First-principles data

ordered In₀.₇₅Al₀.₂₅N (Cm), on the lattice of Ga3AlN4 by HSE06 -> average nearest-neighbor distance 1.717 Å, ⟨d⟩ from the In site to its 3 NNs 2.072 Å